{"compound": "Li2MgGa4 intermetallic", "space_group": "P63/mmc, hexagonal", "system": "(11-21)-oriented surface", "method": "r2SCAN", "surface energy [J/m²]": 0.78}
{"compound": "K3Pb5ThF17", "space_group": "P1", "system": "(10-1) surface", "method": "r2SCAN", "remark": "may be polar", "surface energy [J/m²]": 0.51}
{"compound": "iron platinum phosphide FePtP6", "space_group": "Pn-3, cubic", "system": "(301)-oriented surface, nonmagnetic calculation", "method": "r2SCAN", "surface energy [J/m²]": 1.62}
{"compound": "Sm5Ir3 intermetallic", "space_group": "P4/ncc, tetragonal", "system": "(111)-oriented surface", "method": "r2SCAN", "surface energy [J/m²]": 1.14}
{"compound": "BaZn2As2", "space_group": "Pnma", "system": "(001) surface", "method": "r²SCAN+rVV10", "surface energy [J/m²]": 0.83}
{"compound": "rhodium silicide Rh5Si3", "space_group": "Pbam, orthorhombic", "system": "(010)-oriented surface", "method": "r2SCAN", "surface energy [J/m²]": 2.04}
{"compound": "Fe2NiSi", "space_group": "Fm-3m", "system": "(110) surface", "method": "r2SCAN", "surface energy [J/m²]": 1.32}
{"compound": "barium silver telluride BaAg2Te2", "space_group": "Pnma, orthorhombic", "system": "(011)-oriented surface", "method": "r²SCAN+rVV10", "surface energy [J/m²]": 0.57}
{"compound": "magnesium mercury tin arsenide MgHgSn2As4", "space_group": "I-4, tetragonal", "system": "(123)-oriented surface", "method": "r²SCAN+rVV10", "surface energy [J/m²]": 0.71}
{"compound": "α-SeO2 (301) surface", "method": "r2SCAN", "surface energy [J/m²]": 0.29}
{"compound": "Al2SbTe (0001) surface", "space_group": "P-3m1, trigonal", "method": "r²SCAN+rVV10", "surface energy [J/m²]": 0.11}
{"compound": "Li14Mg4Cd2ZnSi7Te28 (114) surface", "space_group": "I-4, tetragonal", "method": "r2SCAN", "remark": "perhaps lowered by a distortion", "surface energy [J/m²]": 0.41}
{"compound": "potassium palladium carbide K2PdC2", "space_group": "P-3m1, trigonal", "system": "(10-10)-oriented surface", "method": "r2SCAN", "surface energy [J/m²]": 0.27}
{"compound": "A15 Mo3Ge (210) surface", "method": "r2SCAN", "surface energy [J/m²]": 2.66}
{"compound": "MgZn4InGaO8 (11-20) surface", "space_group": "R3m, rhombohedral", "method": "r2SCAN", "surface energy [J/m²]": 1.18}
{"compound": "Fe2Al2SiB6 (131) surface", "space_group": "Cmmm, orthorhombic", "method": "PBEsol", "surface energy [J/m²]": 1.64}
{"compound": "PdGa2", "space_group": "Fm-3m", "system": "(111) surface", "method": "r2SCAN", "surface energy [J/m²]": 0.96}
{"compound": "Hf2Zr2AsN4Br2 (0001) surface", "space_group": "R-3m, rhombohedral", "method": "r²SCAN+D4", "surface energy [J/m²]": 0.10}
{"compound": "ScMo2C2H (105) surface", "space_group": "Imm2, orthorhombic", "method": "r2SCAN", "surface energy [J/m²]": 1.80}
{"compound": "Co3Ru intermetallic", "space_group": "P-6m2, hexagonal", "system": "(10-12)-oriented surface", "method": "r2SCAN", "surface energy [J/m²]": 2.40}
{"compound": "Cu2ZnSnSe2S2", "space_group": "Fmm2", "system": "(101) surface", "method": "r2SCAN", "remark": "may be polar", "surface energy [J/m²]": 0.46}
{"compound": "NiAg5Al2 intermetallic", "space_group": "P4/mmm, tetragonal", "system": "(103)-oriented surface, nonmagnetic calculation", "method": "r2SCAN", "surface energy [J/m²]": 1.14}
{"compound": "magnesium mercury selenide Mg3HgSe4", "space_group": "P-43m, cubic", "system": "(100)-oriented surface", "method": "r²SCAN+rVV10", "surface energy [J/m²]": 0.62}
{"compound": "Si2TeS3 (121) surface", "space_group": "P2221, orthorhombic", "method": "r²SCAN+rVV10", "surface energy [J/m²]": 0.67}